DFT results

- ReTe<sub>2</sub> (rhenium ditelluride) (P6<sub>3</sub>/mmc): DFT (LDA) DOS within ~0.2 eV of E<sub>F</sub> 0.916 states/eV per atom
- P3-type NaVS<sub>2</sub>, uniaxially strained by +2% along [11-20]: DFT (LDA) (remark: not the ground state) DOS within ~0.2 eV of E<sub>F</sub> 0.972 states/eV per atom, average Fermi velocity 0.952 10⁵ m/s, spin polarisation near the Fermi level 97.33 %, largest local spin magnetic moment μ<sub>spin</sub> 2.136 μB